Task: estimate the r2SCANh result for orthorhombic Na2BiCu4O8 (sodium bismuth copper oxide) (space group Ibam, no. 72).
Answer: net magnetization 0.07 μ_B/atom

Q: What does r2SCAN give for triclinic Ca2B2O5 (space group P-1, no. 2)?
A: The net magnetization is 0.00 μ_B/atom.

Task: estimate the r2SCAN result for Bi16NiPtTi14O56 (space group C2).
Answer: net magnetization 0.02 μ_B/atom

Q: What does r2SCAN give for rhombohedral Rh-Cu-Ga compound Rh2CuGa4 (space group R-3m, no. 166)?
A: The net magnetization is 0.00 μ_B/atom.

Task: estimate the r2SCAN+rVV10 result for tetragonal In11P8Te4 (space group P-42m, no. 111).
Answer: net magnetization 0.00 μ_B/atom

Task: estimate the r2SCAN+U result for PbY16Ni15O56 (space group R-3m).
Answer: net magnetization 0.00 μ_B/atom

Task: estimate the r2SCAN result for RbBa4Nb11O22 (space group P4/mmm).
Answer: net magnetization 0.00 μ_B/atom

Task: estimate the r2SCAN+rVV10 result for trigonal Ti4Cd2AlC2Bi (space group P-3m1, no. 164).
Answer: net magnetization 0.00 μ_B/atom

Task: estimate the r2SCAN result for Ga5As3Te3 (space group P31m).
Answer: net magnetization 0.00 μ_B/atom

Task: estimate the PBEsol result for hexagonal Ac-Pd-In compound AcPdIn (space group P-62m, no. 189).
Answer: net magnetization 0.00 μ_B/atom

Q: What does r2SCAN+rVV10 give for orthorhombic NbBr3 (niobium bromide) (space group Pmmn, no. 59)?
A: The net magnetization is 0.00 μ_B/atom.

Q: What does HSE06+D3 give for rhombohedral Sc-Ni-Bi compound Sc2NiBi2 (space group R3m, no. 160)?
A: The net magnetization is 0.00 μ_B/atom.

Task: estimate the r2SCAN+U+rVV10 result for trigonal Co9ReO4(OH)17 (space group P3m1, no. 156) (remark: the magnetic order is undecided).
Answer: net magnetization 0.19 μ_B/atom

Q: What does r2SCAN+rVV10 give for monoclinic Bi6CuHf6S19Cl5 (space group P21/m, no. 11)?
A: The net magnetization is 0.00 μ_B/atom.

Task: estimate the r2SCAN result for BiAlTeO6 (space group Pna21).
Answer: net magnetization 0.00 μ_B/atom

Q: What does r2SCAN give for tetragonal Sr10GaGe5 (strontium gallium germanide) (space group I422, no. 97)?
A: The net magnetization is 0.05 μ_B/atom.